Computed values

intermetallic Mg$_{3}$Al$_{4}$ (space group R-3m)
functional: DFT-r2SCAN
product of resistivity and electron mean free path along the least favourable axis: 12.5 ×10⁻¹⁶ Ω m²

LaPdSi$_{3}$ (lanthanum palladium silicide) (space group I4mm)
functional: DFT-r2SCAN
product of resistivity and electron mean free path along the least favourable axis: 45.6 ×10⁻¹⁶ Ω m²

intermetallic Sc$_{4}$IrAl$_{3}$ (space group Pmmm)
functional: DFT-r2SCAN
product of resistivity and electron mean free path along the least favourable axis: 55.6 ×10⁻¹⁶ Ω m²

intermetallic Y$_{5}$Sc$_{4}$Rh$_{4}$ (space group I4/m)
functional: DFT-r2SCAN
product of resistivity and electron mean free path along the least favourable axis: 35.4 ×10⁻¹⁶ Ω m²

intermetallic MgNbIr$_{2}$ (space group I4/mmm)
functional: DFT-r2SCAN
product of resistivity and electron mean free path along the least favourable axis: 119 ×10⁻¹⁶ Ω m²

BaIr2Al2 (space group P4/nmm)
functional: DFT-r2SCAN
product of resistivity and electron mean free path along the least favourable axis: 36.5 ×10⁻¹⁶ Ω m²

Ti5Co (space group P63/mmc)
functional: DFT-r2SCAN
product of resistivity and electron mean free path along the least favourable axis: 17.6 ×10⁻¹⁶ Ω m²
spin polarization of the current: 16 %

LaPd$_{4}$As$_{2}$ (lanthanum palladium arsenide) (space group P4$_{2}$/mnm)
functional: DFT-r2SCAN
product of resistivity and electron mean free path along the least favourable axis: 22.3 ×10⁻¹⁶ Ω m²